Simulation summary

- amorphous InGaZnO4 of low density (5.53 g/cm³), O atom (bonded to 2 In, 1 Ga and 1 Zn; 3.62 Å from the defect) at interstitial H (charge +1; as a hydroxyl; nearest metals Zn at 2.5 Å, Ga at 2.7 Å, In at 2.8 Å, Zn at 2.9 Å and Zn at 3.0 Å): LAK on r2SCAN geometries (remark: such values missed their lab check; a learned potential made the glass) quadrupole coupling C_Q of ¹⁷O 3.33 MHz